Computed values

Calculations on BaHfS3 [R-3c] with DFT-r2SCAN yield an ab-plane hole mass of 1.3 m₀ and a m*h,∥c of 1.3 m₀.

Calculations on AlLa₂Ge₂ [#15] with DFT-r2SCAN yield a magnetic moment per atom of 0.13 μ_B/atom.

With DFT-r2SCAN, we obtain for Hf2Fe3Ga4 [Fmmm] a magnetic moment per atom of 0.57 μ_B/atom.

Calculations on Zn₃CoNb₂ [#194] with DFT-r2SCAN yield a modulus of the cobalt nuclear quadrupole coupling e²Qq/h of 31.1 MHz, a maximum cobalt nuclear quadrupole resonance (NQR) frequency of 6.67 MHz, a main component Vzz of the EFG tensor at Zn of 4.03 ×10²¹ V/m², a zinc electric field gradient (EFG) asymmetry parameter of 0.73, a modulus of the zinc nuclear quadrupole coupling e²Qq/h of 11.9 MHz and a maximum zinc nuclear quadrupole resonance (NQR) frequency of 3.29 MHz.

Calculations on HoLiP₄O₁₂ [#15] with DFT-r2SCAN yield an occupation n_5d per Ho atom of 1.1, a VBM-referenced center of mass of the occupied Ho 5d partial DOS of -3.29 eV, an occupation n_3p per P atom of 1.1, a VBM-referenced center of mass of the occupied P 3p partial DOS of -5.45 eV, an occupation n_2p per O atom of 5.0 and a VBM-referenced center of mass of the occupied O 2p partial DOS of -2.59 eV.

With DFT-r2SCAN, we obtain for the 121Sb Mössbauer spectrum of Pt₄MgLa₂Sb₃ [#115] a mean isomer shift δ with respect to InSb of 2.17 mm/s.

With r2SCAN+U, we obtain for MoMg₂Li₃O₆ [#12] a hole effective mass along [010] of 6.5 m₀ and a mh at 5° to the (100) plane normal of 18 m₀.

Calculations on CoI2·2H2O [P-1] with DFT-HSE06 yield a computed band gap Eg of 3.10 eV.

With DFT-r2SCAN, we obtain for InPtPdSr [#160] a spectral reflectance R(λ) at 450 nm of 44 %, a spectral reflectance R(λ) at 550 nm of 55 %, a spectral reflectance R(λ) at 633 nm of 55 % and a spectral reflectance R(λ) at 650 nm of 55 %.

Calculations on NpBaNaCl₆ [#163] with r2SCAN+U yield a volume magnetization μ0M of 0.16 T.

Calculations on Sr₃Se₂S [#71] with r2SCAN+rVV10 yield an a-axis hole mass mh,a of 0.70 m₀, a m*h,∥c of 0.87 m₀ and a hole effective mass along [010] of 1.0 m₀.

Calculations on InHf₂ [#139] with DFT-r2SCAN yield a volume per atom of 22.0 Å^3/atom.

With r2SCAN+rVV10, we obtain for Pu₂AsCl₂ [#164] a magnetic moment per atom of 2.20 μ_B/atom.

Calculations on U₂LiNaS₅ [#87] with DFT-r2SCAN yield a distance to the convex hull of 69 meV per atom, a cohesive energy of 4.82 eV per atom, a density of 5.54 g/cc and a ΔEf with SOC of -1.675 eV per atom.

Calculations on SnRhSr₂O₆ [#14] with DFT-r2SCAN yield a shortest Rh–O distance of 1.99 Å, a shortest Sn–O distance of 2.04 Å and a shortest Sr–O distance of 2.50 Å.

With DFT-r2SCAN, we obtain for In₁₂NiSc₄ [#229] an E_form of -0.34 eV per atom.

With DFT-r2SCAN, we obtain for YPm₄Ce₃N₈ [#166] an E_form of -1.73 eV per atom.

With r2SCAN+U, we obtain for HfMn₃Ba₄O₁₂ [#166] a Pugh ratio (K/G) of 1.95, a longitudinal sound velocity vL of 5.81 km s⁻¹, a transverse elastic wave velocity vt of 3.21 km s⁻¹, a mean sound velocity vm of 3.57 km s⁻¹, a Debye temperature of 448 K and a minimum lattice thermal conductivity of 1.2 W/(m K).

Calculations on SrNiRhGe2 [P4/nmm] with DFT-r2SCAN yield a shortest Ni–Ge distance of 2.42 Å, a shortest Rh–Ge distance of 2.48 Å and a shortest Sr–Ni distance of 3.23 Å.

With r2SCAN+rVV10, we obtain for TcTlNaBr₆ [#163] an energy offset ΔE to the next same-spin valence band of 0.21 eV.

Calculations on Bi₂Ba₆AsN [#14] with r2SCAN+rVV10 yield a Pugh ratio (K/G) of 2.35, a longitudinal sound velocity vL of 2.99 km s⁻¹, a transverse elastic wave velocity vt of 1.56 km s⁻¹, a mean sound velocity vm of 1.74 km s⁻¹, a Debye temperature of 153 K and a minimum lattice thermal conductivity of 0.30 W/(m K).

With DFT-r2SCAN, we obtain for LuMg2Cr3S8 [R-3m] a ⟨V_Bader⟩(Lu) of 13.2 Å³, a ⟨V_Bader⟩(Mg) of 6.5 Å³, a ⟨V_Bader⟩(Cr) of 10.0 Å³ and a ⟨V_Bader⟩(S) of 27.9 Å³.

With DFT-r2SCAN, we obtain for Zn₃Ag₂Ca [#191] an interband part of Im ε(ω) at a photon energy of 0.5 eV of 89, an interband part of Im ε(ω) at a photon energy of 0.75 eV of 51, an interband part of Im ε(ω) at a photon energy of 1 eV of 25, an interband part of Im ε(ω) at a photon energy of 1.25 eV of 15, an interband part of Im ε(ω) at a photon energy of 1.5 eV of 10 and an interband part of Im ε(ω) at a photon energy of 2 eV of 7.5.

With DFT-r2SCAN, we obtain for Al₂Cu₂Pd₂HfMg [#115] a volume-normalized absorption cross section of a small nanosphere in water (400–700 nm) of 20 μm²/μm³ and a volume-normalized absorption cross section of a small nanosphere in water (700–1350 nm) of 6.2 μm²/μm³.

With r2SCAN+U shifted to the HSE06 gap, we obtain for InFe₂O₄ [#8] a static index of refraction (electronic only) of 2.50, an ε_inf of 6.27, a n(589 nm) of 2.07, an optical birefringence (λ → ∞) of 0.799, a birefringence at a wavelength of 589 nm of 0.604 and a direct absorption onset at α = 1 μm⁻¹ of 0.99 eV.

Calculations on ScAc₂Rb₃S₆ [#12] with r2SCAN+rVV10 yield a volume per atom of 29.7 Å^3/atom.

Calculations on Ga₄RhNi₂Sr [#166] with DFT-r2SCAN yield a Sr 4d projected DOS at the Fermi level (states/eV per Sr atom) of 0.27, a Ni 3d projected DOS at the Fermi level (states/eV per Ni atom) of 0.56, a Rh 4d projected DOS at the Fermi level (states/eV per Rh atom) of 0.51, a Ga 4s projected DOS at the Fermi level (states/eV per Ga atom) of 0.062 and a Ga 4p projected DOS at the Fermi level (states/eV per Ga atom) of 0.26.

Calculations on TcBiO₄F [#12] with DFT-r2SCAN yield a computed band gap Eg of 0.82 eV.

Calculations on RhYGe₃ [#10] with DFT-r2SCAN yield a mean Bader charge on yttrium atoms of 1.74 e, a mean Bader charge on rhodium atoms of -1.08 e and a mean Bader charge on germanium atoms of -0.22 e.

Calculations on Ta3PdCu [I4mm] with DFT-r2SCAN yield an interband part of Im ε(ω) at a photon energy of 0.5 eV of 76, an interband part of Im ε(ω) at a photon energy of 0.75 eV of 39, an interband part of Im ε(ω) at a photon energy of 1 eV of 27, an interband part of Im ε(ω) at a photon energy of 1.25 eV of 28, an interband part of Im ε(ω) at a photon energy of 1.5 eV of 19 and an interband part of Im ε(ω) at a photon energy of 2 eV of 23.

With DFT-r2SCAN, we obtain for AuAg₄Sr [#216] an E_form of -0.22 eV per atom.

Calculations on Cr₂ScC₂ [#70] with DFT-r2SCAN yield a worst-axis ρ0λ of 34.9 ×10⁻¹⁶ Ω m².